First-principles data

[BLYP+D3] KBaI2Br [Pmmm], at 1.5 GPa, started as P21/m: enthalpy relative to the Pmmm structure = -155.2 meV/atom